Crystal  System  Theory  Remark  Result
amorphous 2:1:2 indium-gallium-zinc oxide  O atom (bonded to 2 In, 1 Ga and 1 Zn at 1.90 to 2.36 Å), no defects, quench #3  r²SCAN with semicore states  such values missed their lab check; a learned potential made the glass  nuclear quadrupole coupling constant C_Q of ¹⁷O -3.71 MHz
amorphous In-Ga-Zn oxide (In:Ga:Zn = 3:1:2)  O atom (neighbours Ga at 1.88 Å (which has 4 O), In at 2.20 Å (5 O), In at 2.25 Å (6 O), In at 2.33 Å (5 O); 2.71 Å from the defect) at an O vacancy holding one H (charge +1; as H on metal; the missing O was bonded to 3 In; nearest metals In at 2.0 Å, In at 2.0 Å, In at 2.2 Å, Ga at 3.5 Å and Zn at 3.7 Å)  r²SCAN  such values missed their lab check; a learned potential made the glass  nuclear quadrupole coupling constant C_Q of ¹⁷O -2.49 MHz; EFG tensor asymmetry 0.80
amorphous In-Zn oxide (In:Zn = 1:3)  O atom (bonded to 3 Zn; 2.87 Å from the defect) at an O vacancy (charge +2; the missing O was bonded to 4 Zn; nearest metals Zn at 2.4 Å, Zn at 2.5 Å, Zn at 2.6 Å, Zn at 2.6 Å and Zn at 3.3 Å)  LAK on r²SCAN geometries  such values missed their lab check; a learned potential made the glass; includes a lasting rearrangement of the glass  nuclear quadrupole coupling constant C_Q of ¹⁷O 4.00 MHz
underdense amorphous InGaZnO4 of density 5.53 g/cm³  O atom (bonded to 1 In, 1 Ga and 1 Zn; 2.74 Å from the defect) at an O vacancy holding two H (charge +2; as one H on metal and a hydroxyl; the missing O was bonded to 1 Ga and 2 Zn; nearest metals Ga at 2.1 Å, Zn at 2.2 Å, Zn at 2.5 Å, Zn at 3.3 Å and Ga at 3.9 Å)  r²SCAN  such values missed their lab check; a learned potential made the glass  nuclear quadrupole coupling constant C_Q of ¹⁷O 5.57 MHz; EFG tensor asymmetry 0.60
amorphous In-Ga-Zn oxide (In:Ga:Zn = 10:1:1)  O atom (bonded to 2 In, 1 Ga and 1 Zn at 1.95 to 2.33 Å), defect-free, quenched sample 2  HSE06 on r²SCAN geometries  such values missed their lab check; a learned potential made the glass  nuclear quadrupole coupling constant C_Q of ¹⁷O 2.91 MHz
amorphous 1:4:1 indium-gallium-zinc oxide  O atom (bonded to 1 In and 2 Ga; 3.48 Å from the defect) at an O vacancy holding one H (charge +1; as H on metal; the missing O was bonded to 1 In and 2 Ga; nearest metals Ga at 1.9 Å, In at 2.5 Å, Ga at 2.9 Å, Ga at 2.9 Å and Ga at 3.3 Å)  r²SCAN  such values missed their lab check; a learned potential made the glass  nuclear quadrupole coupling constant C_Q of ¹⁷O 3.80 MHz; EFG tensor asymmetry 0.58
amorphous In-Zn-O with In:Zn = 1:1  O atom (bonded to 4 Zn at 1.89 to 1.98 Å), no defects, quench #1  r²SCAN  such values missed their lab check; a learned potential made the glass  nuclear quadrupole coupling constant C_Q of ¹⁷O 2.06 MHz; EFG tensor asymmetry 0.51
amorphous 1:3:2 indium-gallium-zinc oxide  O atom (bonded to 3 Ga; 3.01 Å from the defect) at an O vacancy (charge +2; the missing O was bonded to 1 In and 2 Ga; nearest metals Ga at 2.3 Å, In at 2.3 Å, Ga at 2.8 Å, Ga at 3.2 Å and Ga at 3.2 Å)  HSE06 on r²SCAN geometries  such values missed their lab check; a learned potential made the glass  nuclear quadrupole coupling constant C_Q of ¹⁷O 5.80 MHz
amorphous-phase In2O3  O atom (bonded to 4 In at 2.15 to 2.55 Å), no defects, quench #2  LAK on r²SCAN geometries  such values missed their lab check; a learned potential made the glass  nuclear quadrupole coupling constant C_Q of ¹⁷O 2.54 MHz
amorphous 5:1:6 indium-gallium-zinc oxide  O atom (bonded to 1 In, 1 Ga and 1 Zn; 2.92 Å from the defect) at an O vacancy holding two H (charge 0; as two H on metals; the missing O was bonded to 2 In and 1 Ga; nearest metals Ga at 1.8 Å, In at 2.1 Å, Zn at 3.0 Å, In at 3.2 Å and Zn at 3.4 Å)  r²SCAN  such values missed their lab check; a learned potential made the glass; includes a lasting rearrangement of the glass  nuclear quadrupole coupling constant C_Q of ¹⁷O 4.71 MHz; EFG tensor asymmetry 0.32
amorphous Ga-Zn-O with Ga:Zn = 1:2  O atom (bonded to 1 Ga and 2 Zn at 1.84 to 1.94 Å), no defects, quench #2  r²SCAN with semicore states  such values missed their lab check; a learned potential made the glass  nuclear quadrupole coupling constant C_Q of ¹⁷O 5.93 MHz
amorphous 4:2:3 indium-gallium-zinc oxide  O atom (neighbours Ga at 1.86 Å (which has 4 O), Zn at 1.92 Å (4 O), Zn at 2.05 Å (5 O); 2.64 Å from the defect) at an O vacancy holding one H (charge -1; as H on metal; the missing O was bonded to 1 In, 1 Ga and 1 Zn; nearest metals Zn at 1.8 Å, In at 1.8 Å, In at 2.8 Å, In at 2.9 Å and Ga at 3.1 Å)  r²SCAN  such values missed their lab check; a learned potential made the glass; metals trap two of the electrons, and in HSE06 such forms are almost never as stable as charge +1; the sign means little, as η is near 1  nuclear quadrupole coupling constant C_Q of ¹⁷O 5.37 MHz; EFG tensor asymmetry 0.89
amorphous 2:1:1 indium-gallium-zinc oxide  O atom (bonded to 3 In and 1 Ga; 2.97 Å from the defect) at interstitial H (charge -1; as H on metal; nearest metals Ga at 1.9 Å, In at 2.0 Å, Zn at 2.5 Å, In at 3.0 Å and In at 3.1 Å)  r²SCAN  such values missed their lab check; a learned potential made the glass; usually not the lowest form at this charge  nuclear quadrupole coupling constant C_Q of ¹⁷O 3.43 MHz; EFG tensor asymmetry 0.55
amorphous 2:1:3 indium-gallium-zinc oxide  O atom (bonded to 3 In and 1 Zn at 1.94 to 2.32 Å), no defects, quench #1  HSE06 on r²SCAN geometries  such values missed their lab check; a learned potential made the glass; the sign means little, as η is near 1  nuclear quadrupole coupling constant C_Q of ¹⁷O 2.26 MHz
amorphous 2:3:1 indium-gallium-zinc oxide  O atom (bonded to 2 Ga and 1 Zn at 1.83 to 2.00 Å), no defects, quench #1  r²SCAN with semicore states  such values missed their lab check; a learned potential made the glass  nuclear quadrupole coupling constant C_Q of ¹⁷O 4.23 MHz
amorphous 3:1:1 indium-gallium-zinc oxide  O atom (bonded to 1 In and 2 Ga; 3.65 Å from the defect) at interstitial H (charge -1; as a hydroxyl; nearest metals Zn at 2.3 Å, Zn at 2.5 Å, In at 2.5 Å, In at 2.8 Å and Ga at 3.0 Å)  LAK on r²SCAN geometries  such values missed their lab check; a learned potential made the glass; metals trap two of the electrons, and in HSE06 such forms are almost never as stable as charge +1; includes a lasting rearrangement of the glass  nuclear quadrupole coupling constant C_Q of ¹⁷O 3.74 MHz
amorphous 1:2:1 indium-gallium-zinc oxide  O atom (bonded to 1 In and 2 Ga; 2.04 Å from the defect) at interstitial H (charge +1; as a hydroxyl; nearest metals Ga at 2.5 Å, In at 2.7 Å, Zn at 2.7 Å, In at 2.9 Å and Ga at 2.9 Å)  r²SCAN  such values missed their lab check; a learned potential made the glass  nuclear quadrupole coupling constant C_Q of ¹⁷O 3.48 MHz; EFG tensor asymmetry 0.07
amorphous 5:1:3 indium-gallium-zinc oxide  O atom (bonded to 3 In; to 3 In and 1 Ga without the defect; 3.08 Å from the defect) at an O vacancy (charge +2; the missing O was bonded to 3 In and 1 Zn; nearest metals In at 2.3 Å, In at 2.7 Å, Zn at 2.7 Å, In at 2.8 Å and In at 3.4 Å)  LAK on r²SCAN geometries  such values missed their lab check; a learned potential made the glass; includes a lasting rearrangement of the glass  nuclear quadrupole coupling constant C_Q of ¹⁷O 4.33 MHz
amorphous Ga-Zn-O with Ga:Zn = 5:1  O atom (bonded to 3 Ga at 1.84 to 1.95 Å), no defects, quench #1  HSE06 on r²SCAN geometries  such values missed their lab check; a learned potential made the glass  nuclear quadrupole coupling constant C_Q of ¹⁷O 5.48 MHz
amorphous 3:2:1 indium-gallium-zinc oxide  O atom (bonded to 1 In and 3 Ga; to 1 In and 2 Ga without the defect; 3.09 Å from the defect) at interstitial H (charge -1; as H on metal; nearest metals Ga at 1.6 Å, In at 2.5 Å, In at 2.7 Å, Ga at 3.2 Å and Ga at 3.3 Å)  HSE06 on r²SCAN geometries  such values missed their lab check; a learned potential made the glass; usually not the lowest form at this charge; includes a lasting rearrangement of the glass  nuclear quadrupole coupling constant C_Q of ¹⁷O -3.04 MHz